Calculated properties

When the gas-phase dissociative electron attachment e⁻ + Hdmae → NMe2⁻ + CH2CH2OH (parent molecule: 2-dimethylaminoethanol) is calculated with CCSD(T)//ωB97X-D3(BJ) (remark: not checked against measurements), the thermodynamic threshold energy at 0 K is 2.93 eV.
When the gas-phase ion-pair formation e⁻ + Hf(OMe)2 → Hf(OMe)⁺ + OCH3⁻ + e⁻ is calculated with B2GP-PLYP-D3(BJ)//ωB97X-D3(BJ) (remark: not checked against measurements), the thermodynamic threshold energy at 0 K is 9.83 eV.
When the gas-phase dissociative ionization e⁻ + Si(vinyl)F2 → SiF2 + C2H3⁺ + 2 e⁻ is calculated with PBE0-D3(BJ)//ωB97X-D3(BJ) (remark: not checked against measurements), the thermodynamic threshold energy at 0 K is 10.93 eV.
We ran B2GP-PLYP-D3(BJ)//ωB97X-D3(BJ) on the gas-phase dissociative electron attachment e⁻ + ZrMe2 → ZrMe + CH3⁻ (remark: not checked against measurements; a ground state's spin is unsure; spin-contaminated) and found that its thermodynamic threshold energy at 0 K is 3.02 eV.
We ran r²SCAN-D4//ωB97X-D3(BJ) on e + MoHCl4 → H + MoCl4+ + 2e (dissociative ionization, gas phase) (remark: not checked against measurements) and found that its thermodynamic threshold energy at 0 K is 9.98 eV.
When the gas-phase dissociative ionization e⁻ + C2F5COF → CF2CFO⁺ + CF3 + 2 e⁻ (parent molecule: pentafluoropropionyl fluoride) is calculated with r²SCAN-D4//ωB97X-D3(BJ), the thermodynamic threshold energy at 0 K is 12.88 eV.
We ran B2GP-PLYP-D3(BJ)//ωB97X-D3(BJ) on the gas-phase dissociative ionization e⁻ + SiF2(NH2) → SiF(NH2) + F⁺ + 2 e⁻ (remark: not checked against measurements) and found that its thermodynamic threshold energy at 0 K is 21.91 eV.
When the gas-phase DEA reaction AlH2F + e⁻ → AlH2⁻ + F is calculated with r²SCAN-D4//ωB97X-D3(BJ) (remark: not checked against measurements), the thermodynamic threshold energy at 0 K is 5.72 eV.
We ran r²SCAN-D4//ωB97X-D3(BJ) on the gas-phase dissociative ionization e⁻ + Ge(OMe)3 → Ge(OMe)2 + OCH3⁺ (rearranged) + 2 e⁻ (remark: not checked against measurements) and found that its thermodynamic threshold energy at 0 K is 8.95 eV.
We ran ωB97M-V//ωB97X-D3(BJ) on the gas-phase DEA reaction WO2I + e⁻ → WOI⁻ + O (remark: not checked against measurements; a ground state's spin is unsure) and found that its thermodynamic threshold energy at 0 K is 4.95 eV.
When the gas-phase DEA reaction PtOBr + e⁻ → PtBr⁻ + O is calculated with PBE0-D3(BJ)//ωB97X-D3(BJ) (remark: not checked against measurements; includes a large, rough spin-orbit shift; a ground state's spin is unsure), the thermodynamic threshold energy at 0 K is 1.72 eV.
We ran PBE0-D3(BJ)//ωB97X-D3(BJ) on the gas-phase dissociative electron attachment e⁻ + InMe(vinyl) → In(vinyl)⁻ + CH3 (remark: not checked against measurements) and found that its thermodynamic threshold energy at 0 K is 0.77 eV.
We ran B2GP-PLYP-D3(BJ)//ωB97X-D3(BJ) on the gas-phase DEA reaction SnBr3 + e⁻ → SnBr2⁻ + Br (remark: not checked against measurements) and found that its thermodynamic threshold energy at 0 K is -0.29 eV.
When the gas-phase DEA reaction PHF2 + e⁻ → PF2⁻ + H is calculated with CCSD(T)//ωB97X-D3(BJ) (remark: not checked against measurements), the thermodynamic threshold energy at 0 K is 2.44 eV.
When the gas-phase dissociative ionization e⁻ + ZnMeEt → ZnEt⁺ + CH3 + 2 e⁻ is calculated with r²SCAN-D4//ωB97X-D3(BJ) (remark: not checked against measurements), the thermodynamic threshold energy at 0 K is 9.95 eV.
We ran ωB97M-V//ωB97X-D3(BJ) on the gas-phase dissociative ionization e⁻ + MoOFCl → MoFCl⁺ + O + 2 e⁻ (remark: not checked against measurements) and found that its thermodynamic threshold energy at 0 K is 15.34 eV.
We ran PBE0-D3(BJ)//ωB97X-D3(BJ) on the gas-phase ion-pair formation e⁻ + FeCpH(CO)2 → FeCpH(CO)⁻ + CO⁺ + e⁻ (remark: not checked against measurements) and found that its thermodynamic threshold energy at 0 K is 14.69 eV.
We ran CCSD(T)//ωB97X-D3(BJ) on the gas-phase dissociative ionization e⁻ + AsCl2(SMe) → AsCl(SMe) + Cl⁺ + 2 e⁻ (remark: not checked against measurements) and found that its thermodynamic threshold energy at 0 K is 16.07 eV.
We ran B2GP-PLYP-D3(BJ)//ωB97X-D3(BJ) on the gas-phase dissociative electron attachment e⁻ + WOCl4(NCMe) → WCl4(NCMe)⁻ + O (NCMe: acetonitrile) (remark: not checked against measurements) and found that its thermodynamic threshold energy at 0 K is 4.36 eV.
We ran r²SCAN-D4//ωB97X-D3(BJ) on the gas-phase ion-pair formation e⁻ + CBr3 → CBr2⁺ + Br⁻ + e⁻ (remark: not checked against measurements) and found that its thermodynamic threshold energy at 0 K is 7.72 eV.
We ran ωB97M-V//ωB97X-D3(BJ) on the gas-phase dissociative ionization e⁻ + Y(vinyl)Cl2 → Y(vinyl)Cl + Cl⁺ + 2 e⁻ (remark: not checked against measurements) and found that its thermodynamic threshold energy at 0 K is 18.41 eV.
We ran ωB97M-V//ωB97X-D3(BJ) on dissociative electron capture by gaseous CHBr3 to give CHBr2 + Br⁻ (remark: not checked against measurements) and found that its thermodynamic threshold energy at 0 K is -0.74 eV.
We ran B2GP-PLYP-D3(BJ)//ωB97X-D3(BJ) on the gas-phase dissociative electron attachment e⁻ + HfBr(NMe2)3 → HfBr(NMe2)2⁻ + NMe2 (remark: not checked against measurements) and found that its thermodynamic threshold energy at 0 K is 3.82 eV.
We ran ωB97M-V//ωB97X-D3(BJ) on the gas-phase dissociative electron attachment e⁻ + Zr(OH)2 → Zr(OH)⁻ + OH (remark: not checked against measurements; a ground state's spin is unsure) and found that its thermodynamic threshold energy at 0 K is 4.88 eV.